Computed values

1. Cl-terminated Si(001)-(2×1) under +3.0% in-plane strain, reaction SiCl2(g) + Cl* → SiCl3* (insertion in a surface bond) at a surface Si atom, periodic surface cell, 2.51 nm²: RPBE//r²SCAN+rVV10 (remark: not checked against measurements) reactant adsorption energy (negative if bound) 0.15 eV, overall reaction energy, from the separated reactants to the product -0.50 eV